Computed values

Formula, Space group, Case, Theory, Remark, Result
GeTe, -, "(100)-oriented film, around 12 Å in thickness", revPBE, doubtful, calculated lowest direct band-gap energy E_dir 0.366 eV
face-centered cubic Ac, -, -, DFT (PBEsol), doubtful, average Fermi velocity 4.036 10⁵ m/s
ScAlGa2O6, R3, -, DFT (PBEsol), -, formation energy from the elements -2.64 eV per atom
tetragonal YSc₂InN₄(100), "I4/mmm, no. 139", film 9.3 angstroms in thickness, DFT-LDA, -, calculated energy gap 0.92 eV